First-principles data

the aqueous cleavage of the Si-N bond of Si(OH)3-NHSiH3 (a cluster model of silicon nitride) by water (helped by NH4⁺), 3 further explicit waters, etchant at 1 mol/L, associative path / ωB97M-V/SMD//B3LYP-D4 (remark: this method missed its lab check; ωB97M-V's Si-N barriers are far below those from measured etch rates) / gas-phase electronic contribution to the activation free energy at 25 °C: -47.3 kJ/mol / continuum solvation correction ΔΔG_solv to the free-energy barrier at 25 °C: 54.6 kJ/mol / zero-point correction to the Gibbs free energy barrier at 25 °C: 5.6 kJ/mol / thermal enthalpy part of the Gibbs energy barrier at 25 °C: -4.5 kJ/mol / entropic contribution (−TΔS‡) to the Gibbs free energy of activation at 25 °C: 62.8 kJ/mol
the aqueous cleavage of the Si-O bond of Si(OSiH3)2(OH)-OSiH3 (a cluster model of SiO2) by HF2⁻ with NH4⁺, 3 further explicit waters, etchant at 1 mol/L, its parts already together, associative path / ωB97M-V/SMD//B3LYP-D4 (remark: this method missed its lab check) / gas-phase electronic contribution to the activation free energy at 25 °C: -37.8 kJ/mol / continuum solvation correction ΔΔG_solv to the free-energy barrier at 25 °C: 16.4 kJ/mol / zero-point correction to the Gibbs free energy barrier at 25 °C: 14.4 kJ/mol / thermal enthalpy part of the Gibbs energy barrier at 25 °C: -4.8 kJ/mol / entropic contribution (−TΔS‡) to the Gibbs free energy of activation at 25 °C: 67.9 kJ/mol
the aqueous cleavage of the Si-H bond of SiH(SiH3)2-H (a cluster model of silicon) by water, 3 further explicit waters, in pure water, associative path / ωB97M-V/SMD//B3LYP-D4 (remark: this method missed its lab check) / gas-phase electronic contribution to the activation free energy at 25 °C: 123.8 kJ/mol / continuum solvation correction ΔΔG_solv to the free-energy barrier at 25 °C: -36.2 kJ/mol / zero-point correction to the Gibbs free energy barrier at 25 °C: -5.5 kJ/mol / thermal enthalpy part of the Gibbs energy barrier at 25 °C: -3.6 kJ/mol / entropic contribution (−TΔS‡) to the Gibbs free energy of activation at 25 °C: 49.4 kJ/mol
acetic acid-induced Ge–O scission in Ge(OH)3-OGe(OH)3 (a cluster mimicking GeO2) in aqueous medium, 3 additional explicit H₂O, etchant at 1 mol L⁻¹, associative reaction path / ωB97M-V/SMD//B3LYP-D4 (remark: this method missed its lab check) / gas-phase electronic contribution to the activation free energy at 25 °C: -21.5 kJ/mol / continuum solvation correction ΔΔG_solv to the free-energy barrier at 25 °C: -11.8 kJ/mol / zero-point correction to the Gibbs free energy barrier at 25 °C: 15.1 kJ/mol / thermal enthalpy part of the Gibbs energy barrier at 25 °C: -8.5 kJ/mol / entropic contribution (−TΔS‡) to the Gibbs free energy of activation at 25 °C: 75.2 kJ/mol
the aqueous cleavage of the Si-H bond of SiH(GeH3)2-H (a cluster model of SiGe) by HF2⁻, 3 further explicit waters, etchant at 1 mol/L, associative path / ωB97M-V/SMD//B3LYP-D4 (remark: this method missed its lab check) / gas-phase electronic contribution to the activation free energy at 25 °C: -31.9 kJ/mol / continuum solvation correction ΔΔG_solv to the free-energy barrier at 25 °C: 61.4 kJ/mol / zero-point correction to the Gibbs free energy barrier at 25 °C: 0.1 kJ/mol / thermal enthalpy part of the Gibbs energy barrier at 25 °C: 2.3 kJ/mol / entropic contribution (−TΔS‡) to the Gibbs free energy of activation at 25 °C: 47.9 kJ/mol
the aqueous cleavage of the Zr-O bond of Zr(OH)3-OSi(OH)3 (a cluster model of a silicate of Zr) by HF, 3 further explicit waters, etchant at 1 mol/L, a path on which the metal first binds the new group / ωB97M-V/SMD//B3LYP-D4 (remark: this method missed its lab check; the metal has fewer neighbors than in many solids, so may react far more easily than its film; the metal may hold too few waters; ωB97M-V's barriers on metals are below measured ones; forms with a further bridge, which can be much lower, were left out) / gas-phase electronic contribution to the activation free energy at 25 °C: 73.9 kJ/mol / continuum solvation correction ΔΔG_solv to the free-energy barrier at 25 °C: -18.6 kJ/mol / zero-point correction to the Gibbs free energy barrier at 25 °C: -2.1 kJ/mol / thermal enthalpy part of the Gibbs energy barrier at 25 °C: -3.2 kJ/mol / entropic contribution (−TΔS‡) to the Gibbs free energy of activation at 25 °C: 6.3 kJ/mol
the aqueous cleavage of the Si-O bond of Si(OSiH3)(OH)2-OSiH3 (a cluster model of SiO2) by two HF, 3 further explicit waters, etchant at 1 mol/L, its parts already together, associative path / ωB97M-V/SMD//B3LYP-D4 (remark: this method missed its lab check) / gas-phase electronic contribution to the activation free energy at 25 °C: -23.5 kJ/mol / continuum solvation correction ΔΔG_solv to the free-energy barrier at 25 °C: 4.5 kJ/mol / zero-point correction to the Gibbs free energy barrier at 25 °C: 16.8 kJ/mol / thermal enthalpy part of the Gibbs energy barrier at 25 °C: -4.4 kJ/mol / entropic contribution (−TΔS‡) to the Gibbs free energy of activation at 25 °C: 67.1 kJ/mol
the aqueous cleavage of the Si-H bond of Si(SiH3)2(OH)-H (a cluster model of silicon) by OH⁻, 3 further explicit waters, etchant at 1 mol/L, associative path / ωB97M-V/SMD//B3LYP-D4 (remark: this method missed its lab check) / gas-phase electronic contribution to the activation free energy at 25 °C: 29.7 kJ/mol / continuum solvation correction ΔΔG_solv to the free-energy barrier at 25 °C: 8.5 kJ/mol / zero-point correction to the Gibbs free energy barrier at 25 °C: 3.6 kJ/mol / thermal enthalpy part of the Gibbs energy barrier at 25 °C: -6.2 kJ/mol / entropic contribution (−TΔS‡) to the Gibbs free energy of activation at 25 °C: 16.4 kJ/mol